{"compound": "Cd2 Mg1 O4 Zn1", "space_group": "Imma, #74", "method": "r2SCAN meta-GGA", "bulk modulus [GPa]": 161}
{"compound": "Ga1 Ge1 Pt2 Se8", "space_group": "P2/m, #10", "method": "r2SCAN+D4", "bulk modulus [GPa]": 52}
{"compound": "Ba10 Co1 Mo9 O40", "space_group": "I-4, #82", "method": "r2SCAN+U", "density [g/cm³]": 4.88, "energy above competing phases [meV/atom]": 34}
{"compound": "Hf2 Mn4 Si5", "space_group": "Ibam, #72", "method": "r2SCAN meta-GGA", "shear modulus [GPa]": 88, "Young's modulus [GPa]": 214}